DFT results

PBEsol + non-self-consistent spin-orbit coupling on rescaled r2SCAN geometries run on Nb (Im-3m), free-standing 1.73 nm diameter [111] nanowire, 37 atoms per repeat, 300 K, current along the wire (remark: not checked against measurements; functionals differ widely on its moments; its moments gain little, and may vanish with more k-points; the k-mesh may miscount a channel) finished: conductance in the ballistic limit = 24.9 G₀, ballistic conductance per unit cross-sectional area = 0.839 ×10¹⁵ S/m², conductance per unit cross section relative to bulk in the ballistic limit = 0.437, conductivity relative to bulk at the same constant relaxation time = 0.239
r2SCAN+rVV10 run on a single Ir adatom on β-Si3N4(10-10) with 4.5 NH2 and 4.5 NH per nm², unreacted with the surface (remark: this method missed its lab check; an atom lies within the surface; rests on an intact structure that is metastable against reacting with the surface) finished: binding energy relative to the free atom (positive = bound) = 2.49 eV